EAM (force field) predicts that Au(311) surface (12.5-Å-thick slab) has a specific surface energy of 0.96 J/m^2. Measurements on Au (Fm-3m) find a mean surface energy of 1.4 J/m² (solid-vapor).
HSE06@PBE gives the (11-20) surface of LaYO3 (lanthanum yttrium oxide) (P3m1, no. 156) (5.7-Å-thick slab) a calculated band gap Eg of 3.88 eV.
HSE06 predicts that a sheet of VSnS4 (P2/m) (1 layer) has a magnetization M of 0.17 Bohr magnetons per atom.
PBE+D3 gives a neutral interstitial lithium atom in Al2TeSe (R3m, no. 160) (28-atom supercell) (remark: doubtful) a total spin moment ms of the cell of 0.056 μB and a maximum local spin moment of 0.007 μB.
PBE gives a calcium dopant on a strontium site in SrPtAs (strontium platinum arsenide) (P63/mmc, no. 194) (25% Ca substitution) (remark: doubtful) an electronic density of states near the Fermi level (within about 0.4 eV) of 0.557 states/eV per atom.
RPBE gives a cadmium dopant on a gold site in Rb-Au compound RbAu (Pm-3m, no. 221) (1/16 substitution) a calculated gap between the highest occupied and lowest unoccupied levels of 0.000 eV.
PBEsol predicts that a neutral interstitial krypton atom in Sn2Si3C4Ge (Cm, no. 8) (supercell size: 30 atoms, reference: pure elements) has a formation energy of 5.64 eV.
LDA gives a neutral S vacancy (site 2 of 4) in Mo3WS8 (Imm2) (24-atom cell, from the pure elements) (remark: doubtful: it includes the strain energy of another functional's geometry) a formation energy of 3.48 eV.
LDA gives a neutral zirconium monovacancy in Zr4Co7Si6 (zirconium cobalt silicide) (Im-3m, no. 229) (34-atom supercell) an electronic density of states near the Fermi level (within about 0.4 eV) of 0.502 states/eV per atom.
PBEsol predicts that the Ta-Nb-Ru compound TaNb2Ru9 (P-3m1, no. 164) has an a-axis length of 5.446 Å, a c of 6.674 Å, a mass density of 12.37 g/cm3, a mean nearest-neighbour distance of 2.722 Å and a min. internuclear distance of 2.722 Å.
rev-vdW-DF2 predicts that In2AlGaTe4 (P3m1) has a calculated max. energy gap near EF of 0.417 eV and a calculated gap between the highest occupied and lowest unoccupied levels of 0.417 eV.
PBEsol gives the (001) surface of Ti-Cu-Al compound Ti3CuAl2 (P2/m, no. 10) (20.4-Å-thick slab) an electronic density of states near the Fermi level (within about 0.2 eV) of 1.049 states/eV per atom, a spin polarisation near the Fermi level of 1.69 % and a maximum local spin moment of 0.768 μB.
SevenNet-0+D3(BJ) (machine-learned potential) gives Ti substituting for Sn (next to 6 S) in Sn2S3Se (P3m1) (under +1% of biaxial strain in the (0001) plane, 1 in 8) a substitutional energy of -2.49 eV.
r²SCAN+D4 predicts that RbO3Br (R3m, no. 160) has an ε∞ (isotropic average) of 2.783, a zero-frequency electronic refractive index (directional average) of 1.668 and a signed birefringence (nε − nω) of -0.135.
WC gives Ge2Sb2Te5 (Cm) a calculated band gap Eg of 0.00 eV. As measured, Ge2Sb2Te5 (amorphous) has an optical gap of 0.7 eV (approximate).
LDA predicts that an isolated sheet of SnBiSbSe4 (R3m, no. 160) (1-layer-thick film) has a formation energy per atom of -0.31 eV atom⁻¹.
PBEsol predicts that the (11-20) surface of PtCoO2 (platinum cobalt oxide) (R-3m, no. 166) (5.6-Å-thick slab) has a mean nearest-neighbour distance of 1.875 Å, a vertical distance between the film's topmost and bottommost nuclei of 4.188 Å and a min. internuclear distance of 1.835 Å.
PBE gives Na2Bi2S3Te (Cm, no. 8) a mh* (harmonic average over directions) of 0.726 mₑ, a Hill shear modulus of 19.38 GPa, a polycrystalline Young's modulus (Hill) of 48.44 GPa, a Poisson's ratio νH in the Hill approximation of 0.249 and a polycrystalline longitudinal elastic wave velocity vl of 3.293 km s⁻¹.
HSE06@PBE gives an isolated sheet of BP (P-6m2, no. 187) (2 ML) (remark: doubtful) a VBM depth below vacuum of 5.47 eV.
r2SCAN gives hcp La(0001) surface (14.9-Å-thick slab) a specific surface energy of 0.80 J/m^2.
PBE gives MoGeSi(100) surface (I4mm, no. 107) (4.9-Å-thick slab) a WF of 4.78 eV.
PBE predicts that LiNbO3-type LiTaO3(11-20) surface (7.7-Å-thick slab) has a VBM depth below vacuum of 7.13 eV.
HSE06@PBE predicts that the (11-20) surface of Cd2SSe (P3m1) (8.4 Å film) has a calculated lowest direct band-gap energy E_dir of 2.595 eV.
PBE predicts that Nb3CN2 (P-6m2, no. 187) has a cell volume per atom of 11.1 Å3/atom.
PBEsol predicts that TlAlPAs(11-20) surface (P3m1, no. 156) (4.1-Å-thick slab) has a mean nearest-neighbour distance of 2.396 Å, a vertical distance between the film's topmost and bottommost nuclei of 2.606 Å and a min. internuclear distance of 2.321 Å.
optB88-vdW predicts that a sheet of WSSe (P-3m1) (4 layers) has an electron affinity of 3.87 eV.
r²SCAN+rVV10 predicts that the neutral vacancy in lonsdaleite (C) (P63/mmc, no. 194) (72-atom supercell) (remark: doubtful) has a total spin moment ms of the cell of 2 μB.
PBEsol gives Gd3InN (gadolinium indium nitride) (Pm-3m, no. 221) a maximum local spin moment of 6.959 μB.
PBEsol predicts that the (110) surface of TaC (F-43m) (10.2 Å film) has a WF of 4.08 eV. In experiments on TaC (Fm-3m), the work function is 3.8 eV.
LDA predicts that the (100) surface of GaAlN2 (gallium aluminum nitride) (Pmn21, no. 31) (6.3-Å-thick slab) has an electron affinity of 3.96 eV.
HSE06@PBE gives SnGeS2Se2 (Pm, no. 6) a calculated lowest direct band-gap energy E_dir of 0.968 eV.
PET-MAD-S 1.6 (machine-learned potential) predicts that the (110) surface of InGa2P3 (indium gallium phosphide) (Cmc21, no. 36) (7.7-Å-thick slab) has a specific surface energy of 0.71 J/m^2.